Computed values

Q: What does DFT-PBEsol give for zinc-blende GaN (+2% biaxial strain in the (001) plane)?
A: The lowest optical phonon at the zone centre (negative if imaginary) is 514.4 cm⁻¹ and the mean electronic relative permittivity is 6.143.
When unstrained GaN (zinc blende, F-43m) is measured, the electronic permittivity is 5.35 (single crystal, 300 K).

Task: estimate the DFT-r2SCAN result for trigonal Ta₂NbCo₉ in No. 164 (+3% uniaxial strain along [11-20]).
Answer: density of states within about 0.4 eV of the Fermi level 0.867 states/eV per atom, energy relative to the unstrained cell 11.66 meV/atom and uniaxial stress, positive in tension 10.41 GPa

Task: estimate the LAK result for cubic Lu₂CdS₄ in No. 227.
Answer: mean electron mass 0.28 m_e

Q: What does DFT-PBE give for tetragonal TiAl₂ in No. 139?
A: The calculated band gap is 0.0 eV.

Task: estimate the PET-OMat-S (machine-learned potential) result for cubic BaTiO₃ (-1.2% uniaxial strain along [110]).
Answer: energy relative to the unstrained cell 1.584 meV/atom and uniaxial stress, positive in tension -3.255 GPa

Q: What does DFT-PBE give for GaAlPSb in P3m1?
A: The lattice constant a is 4.121 Å, the lattice constant c is 6.821 Å, the density is 4.128 g/cm³ and the mean distance to the nearest neighbour is 2.469 Å.

Task: estimate the DFT-PBEsol result for tetragonal Sr₂TiCoO₆ in No. 123 (+1.5% uniaxial strain along [001]) (remark: doubtful: the k-mesh, or the interpolation on it, may be too coarse).
Answer: net moment 0.2 μB/atom

Q: What does DFT-PBEsol give for mikasaite (Fe₂S₃O₁₂)?
A: The largest spin moment on one atom is 4.048 μB.
As measured, Fe2S3O12 (monoclinic, P21/c) has an ordered moment of 4.52 μB (for Fe, 4.2 K, both Fe sites constrained equal, powder neutron diffraction).